CdCu2SiS2Se2 [Fmm2] by HSE06 -> formation energy from the elements -0.59 eV/atom
Cu4BaSe3 [Cmcm], neutral Se-site vacancy (3-fold site), 32-atom cell, from the pure elements by HSE06 (remark: doubtful: it includes the strain energy of another functional's geometry) -> E_f 2.47 eV